{"formula": "amorphous InGaZnO4 (a-InGaZnO4)", "case": "In atom (bonded to 6 O; 3.87 Å from the defect) at an O vacancy holding one H (charge +1; as H on metal; the missing O was bonded to 1 Ga and 3 Zn; nearest metals Zn at 1.8 Å, Zn at 1.9 Å, Zn at 2.6 Å, Ga at 3.0 Å and In at 3.4 Å)", "xc": "HSE06 on r²SCAN geometries", "remark": "such values missed their lab check, which had only other elements; a learned potential made the glass; the sign means little, as η is near 1", "¹¹⁵In C_Q [MHz]": 176}